Simulation summary

According to DFT-r2SCAN, KAlSi3O8 [P-1] has a mh* along [111] of 3.1 m0 and a hole mass along an axis tilted 2° from [10−1] of 41 m0.
According to DFT-r2SCAN, V4ZnGeC2 [P-6m2] has a lightness in the CIE L*a*b* color space of 77, a CIELAB red-green coordinate a* of 4, a b* value of 5 and a chroma in the CIE L*a*b* colour space of 6.